According to r2SCAN with spin–orbit coupling, valence-band holes in germanium(II) telluride (Pnma, no. 62) (remark: The undoped crystal's own electrons and holes change the coefficient by 10 μV/K or more up to 10¹⁹ per cm³ at 600 K and up to 10²⁰ at 900 K, and the second set's often at heavier doping and lower temperature too. Those values, of which some even have their sign reversed, hang on the gap, and on giving electrons and holes the same relaxation time. r2SCAN usually makes a gap too narrow. HSE06 gives these bands a gap of 0.48 eV) has a (PF/τ)_max (300 K) of 6.4 ×10¹⁰ W/(m K² s), a (PF/τ)_max (600 K) of 20 ×10¹⁰ W/(m K² s) and a (PF/τ)_max (900 K) of 36 ×10¹⁰ W/(m K² s).

At the HSE06 with spin–orbit coupling level, electrons in the conduction band of Ba3Bi2MgO9 (P-3m1, no. 164) shows a (PF/τ)_max (300 K) of 1.6 ×10¹⁰ W/(m K² s), a (PF/τ)_max (600 K) of 4.5 ×10¹⁰ W/(m K² s) and a (PF/τ)_max (900 K) of 8.3 ×10¹⁰ W/(m K² s).